Formula & Space group & System & Functional & Result \\
\hline
Ba5In4Te4S7 & Imm2 & n-type conduction & HSE06 with spin–orbit coupling & highest power factor over relaxation time (with a coefficient of at least 100 microvolt per K, 300 K) 2.2 ×10¹⁰ W/(m K² s); highest power factor over relaxation time (with a coefficient of at least 100 microvolt per K, 600 K) 8.8 ×10¹⁰ W/(m K² s); highest power factor over relaxation time (with a coefficient of at least 100 microvolt per K, 900 K) 22 ×10¹⁰ W/(m K² s) \\
Tm2Au & Pnma & - & r²SCAN & field gradient Vzz (Au) -18.8 ×10²¹ V/m²; field gradient's asymmetry (Au) 0.99; quadrupole coupling size (Au) 249 MHz; highest NQR line (Au) 143 MHz \\
NH4NaPO3F·H2O & Pc & - & r2SCAN+rVV10 & rms displacement along one axis at 0 K (Na) 0.068 Å; rms displacement along one axis at 0 K (P) 0.048 Å; rms displacement along one axis at 0 K (O) 0.071 Å; rms displacement along one axis at 0 K (N) 0.075 Å; rms displacement along one axis at 0 K (H) 0.141 Å; rms displacement along one axis at 0 K (F) 0.073 Å \\
La4Rh3Pt & Pmm2 & - & r²SCAN & field gradient Vzz (Pt) 21.3 ×10²¹ V/m²; field gradient's asymmetry (Pt) 0.74 \\
MgW2O6 & Pmn2_1 & - & r2SCAN+U & rms displacement at 298 K (O, a) 0.075 Å; rms displacement at 298 K (O, b) 0.077 Å; rms displacement at 298 K (O, c) 0.080 Å \\
AgCuIn2Se4 & I-42m & - & HSE06 with spin–orbit coupling & undoped conductivity over relaxation time (a, 300 K) 1.4e-05 ×10¹⁸ per Ω m s; undoped conductivity over relaxation time (c, 300 K) 1.3e-05 ×10¹⁸ per Ω m s \\
Bi4Te3Se3 & Cm & p-type conduction & HSE06 with spin–orbit coupling & Seebeck coefficient at 300 K (doping 1e+21 per cm³) 24 μV/K \\
CrPd4Pt3 & Immm & - & r2SCAN with spin–orbit coupling & orbital moments (spins along [0.22 1 0], Cr) 0.077 μB \\